Computed values

Crystal & Symmetry & System & Theory & Orbital contribution to the magnetic moment of the most magnetic element [Bohr magnetons] \\
\hline
CoPt3 & Pm-3m & -1% uniaxial strain along [001] & WC & 0.060 \\